Task: estimate the LDA result for the (001) surface of WRh2 [I41/amd] (22.9 Å film).
Answer: electronic density of states near the Fermi level (within about 0.2 eV) 0.789 states/eV per atom

Q: What does GGA-PBEsol give for Ti4Ag4Cu4Al3Ga [P-43m]?
A: The computed energy gap is 0.00 eV.

Q: What does rVV10 give for a (100)-oriented LiCdPSe$_4$ surface [No. 82] (d$_{slab}$ = 15.4 Å)?
A: The electron affinity χ is 4.00 eV.

Q: What does GGA-PBEsol give for the (100) surface of CaZrIr2Al [I-4m2] (4.2 Å film)?
A: The WF is 3.47 eV.

Task: estimate the r²SCAN result for a (0001)-oriented MgCoO$_3$ surface [No. 148] (d$_{slab}$ = 13.5 Å).
Answer: ⟨d$_{NN}$⟩ 1.876 Å, z$_{max}$ − z$_{min}$ of the slab's atomic positions 11.24 Å and minimum interatomic distance 1.792 Å

Task: estimate the r2SCAN+rVV10 result for the point defect Au$_{\mathrm{Cu}}$ in GeCu$_2$O$_4$ [No. 15] (1 of 8 replaced) (remark: doubtful: the moment doesn't fit the electron count, so bands are partly filled on this k-mesh).
Answer: total spin magnetic moment of the cell 1.854 Bohr magnetons and maximum local spin moment 0.683 Bohr magnetons

Q: What does HSE give for As substituting for Si in Co2ZrSi2 [I4/mmm] (1 in 10) (remark: doubtful: it includes the strain energy of another functional's geometry)?
A: The substitutional energy is 0.51 eV.

Task: estimate the SOGGA11 result for VCr2Co5 [I4/mmm] (remark: doubtful: it includes the strain energy of another functional's geometry).
Answer: E$_{form}$ 0.07 eV atom⁻¹

Q: What does GGA-PBEsol give for the neutral point defect V$_{\mathrm{Fe}}$ in FeRh$_4$CuGa$_2$ [No. 123] (periodic cell with 32 atoms)?
A: The electronic density of states near the Fermi level (within about 0.4 eV) is 0.764 states/eV per atom, the spin polarization around the Fermi energy is -1.56 %, the total spin magnetic moment of the cell is 13 Bohr magnetons and the maximum local spin moment is 3.192 Bohr magnetons.

Task: estimate the LAK result for Be$_7$FeCu$_8$ [No. 227] (two widely spaced dopants).
Answer: electronic density of states near the Fermi level (within about 0.4 eV) 0.320 states/eV per atom, spin polarization around the Fermi energy -22.93 %, total spin magnetic moment of the cell 6.074 Bohr magnetons and maximum local spin moment 2.998 Bohr magnetons

Q: What does optB88-vdW give for the point defect Bi$_{\mathrm{Hf}}$ (site 1 of 2) in Hf$_4$TaSe$_{10}$ [No. 164] (6.25% Bi doping)?
A: The electronic density of states near the Fermi level (within about 0.4 eV) is 0.255 states/eV per atom.

Task: estimate the r2SCAN+D3(BJ) result for a freestanding sheet of Mo$_3$S$_3$SeTe$_2$ [No. 8] (2-layer stack).
Answer: reciprocal of the direction-averaged inverse hole effective mass 2.041 m_0

Task: estimate the r2SCAN+D3(BJ) result for NaTaBr$_6$ [No. 12] (remark: doubtful).
Answer: reciprocal of the direction-averaged inverse hole effective mass 2.000 m_0

Task: estimate the PBEsol+SOC result for a (101)-oriented U$_3$Si surface [No. 140] (d$_{slab}$ = 7.3 Å).
Answer: electronic density of states near the Fermi level (within about 0.2 eV) 3.040 states/eV per atom

Q: What does GGA-PBEsol give for the point defect As$_{\mathrm{P}}$ (next to 2 Pd and 2 Si) in PdSi$_2$P$_3$ [No. 44] (1 of 15 replaced)?
A: The substitutional energy is 0.37 eV.

Q: What does GGA-PBEsol give for NaZrS$_2$ [No. 166]?
A: The atomic volume is 19.3 Å^3/atom.

Task: estimate the PBEsol+DMFT result for Al substituting for B in MnB2 [P6/mmm] (1 in 16).
Answer: largest screened d-shell local moment in the paramagnetic phase 1.593 Bohr magnetons and largest instantaneous d-shell magnetic moment 2.369 Bohr magnetons

Q: What does r²SCAN give for Ta$_3$VW$_4$ [No. 123]?
A: The electronic density of states near the Fermi level (within about 0.2 eV) is 0.743 states/eV per atom.

Q: What does LDA give for a neutral N-on-Ga antisite (4-fold site) in Ba6Ga5N [R-3c] (24-atom cell)?
A: The electronic density of states near the Fermi level (within about 0.4 eV) is 0.585 states/eV per atom.

Task: estimate the HSE result for MnAu$_5$Cu$_6$ [No. 71].
Answer: total magnetic moment per atom 0.37 μ_B/atom

Task: estimate the r²SCAN result for the (010) surface of Sc5GaN6 [C2/m] (14.1 Å film).
Answer: ⟨d$_{NN}$⟩ 2.140 Å, z$_{max}$ − z$_{min}$ of the slab's atomic positions 12.48 Å and minimum interatomic distance 1.990 Å

Task: estimate the r²SCAN result for a (10-10) film of Rb2AgRhCl6 (about 12 Å thick (on the ordered crystal's own axes), with Na for the outermost Rb).
Answer: electron affinity χ 4.21 eV

Q: What does HSE06+D3 give for a freestanding sheet of SnPt$_3$S$_2$Se$_6$ [No. 6] (1 monolayer)?
A: The cleavage energy E$_{cl}$ is 0.28 J m⁻².

Task: estimate the rev-vdW-DF2 result for a (100)-oriented CaScPt$_2$Al surface [No. 119] (d$_{slab}$ = 6.2 Å).
Answer: electronic density of states near the Fermi level (within about 0.2 eV) 0.553 states/eV per atom